Simulation summary

crystal  symmetry  system  method  remark  result
CuAsO4  #12  V_As defect  DFT-HSE06  further charges may be stable  (+/0) charge transition level above the VBM 0.83 eV; (+/0) charge transition level below the CBM 1.32 eV; (0/-) charge transition level above the VBM 1.04 eV; (0/-) charge transition level below the CBM 1.11 eV; (-/2-) charge transition level above the VBM 1.80 eV; (-/2-) charge transition level below the CBM 0.35 eV
TbLiSe2  #166  Tb_Li defect  DFT-HSE06  further charges may be stable; 4f levels left out  (2+/+) charge transition level above the VBM 2.24 eV; (2+/+) charge transition level below the CBM 0.06 eV; (+/0) charge transition level above the VBM 2.29 eV; (+/0) charge transition level below the CBM 0.02 eV
BaS2  #15  Br_S defect  r2SCAN+rVV10 with HSE06 band edges  -  (+/0) charge transition level above the VBM 1.53 eV; (+/0) charge transition level below the CBM 1.18 eV; (0/-) charge transition level above the VBM 1.71 eV; (0/-) charge transition level below the CBM 1.00 eV
BiSb3Se6  P21/m  Se vacancy, site 2e at 0.59 0.25 0.91  r2SCAN+rVV10 with HSE06 band edges  further charges may be stable  (2+/0) charge transition level above the VBM 0.58 eV; (2+/0) charge transition level below the CBM 0.25 eV